Formula, Symmetry, System, Functional, Remark, Result
KMgBiI6, "P312, trigonal", at 3 GPa, PBEsol+D3(BJ), -, electron effective mass 0.55 m₀
L21 TaCo2Al, -, "+1% biaxial strain parallel to (001), zero out-of-plane strain", EAM (force field), -, ΔE vs. the undeformed cell 2.181 meV per atom; ⟨σ_∥⟩ (tension positive) 2.454 GPa
ZrRhPdAg, "Pmmm, orthorhombic", constrained to the ZrRhPdCu lattice, PET-OMat-S (machine-learned potential), -, bulk modulus B_0 233 GPa
Fe10CoPt, "P-1, triclinic", -, PET-OMat-S (machine-learned potential), without LO-TO splitting, highest Γ-point phonon frequency 306 cm^-1